Within MS-B86bl, the (001) surface of scheelite-type UGeO4 (5.5 Å thick) (remark: doubtful) is found to have a calculated Eg of 0.00 eV.